Calculated properties

triclinic Ba-Sr-Ca compound Ba4Sr4Ca5 (P-1), neutral strontium antisite on the calcium site (SrCa) (next to 4 Ba and 8 Ca), supercell of 26 atoms / HSE / near-Fermi-level density of states (DOS, window half-width ≈ 0.4 eV) 1.125 states/eV per atom
hexagonal Zr4GeC2S (P-6m2) / GGA-PBEsol (remark: without LO-TO splitting) / highest Γ-point phonon frequency 575 cm-1
orthorhombic yttrium platinum nickel germanide (Y2Pt3NiGe4) (C222), aluminum atom occupying a germanium lattice site (AlGe) (site 2 of 3), sublattice concentration 1/12 / r²SCAN / substitutional energy -1.2 eV
monoclinic indium gallium aluminum phosphide (In2GaAl3P6) (C2), neutral phosphorus vacancy (VP) (next to 2 Al and 2 In), 36-atom cell, chemical potentials of the pure elements / PET-OMat-S (machine-learned potential) / ΔE_f 2.6 eV
tetragonal Ba-Pt-Al compound BaPt2Al2 (I4/mmm) / r²SCAN-L (remark: doubtful: it includes the strain energy of another functional's geometry) / E_f -1.0 eV per atom
orthorhombic lanthanum bismuth antimonide (LaBi2Sb2) (Cmcm), (001)-oriented surface, thickness t = 4.7 Å / LDA / surface energy σ 0.6 J/m2
orthorhombic Ag2GeS2Se (Cmc2_1), (110)-oriented surface, thickness t = 6.0 Å / r²SCAN / calculated band-gap energy 2.0 eV
tetragonal W-Rh-Zn compound W4Rh5Zn (P4/mmm), (101)-oriented surface, thickness t = 10.9 Å / r²SCAN / near-Fermi-level density of states (DOS, window half-width ≈ 0.2 eV) 0.669 states/eV per atom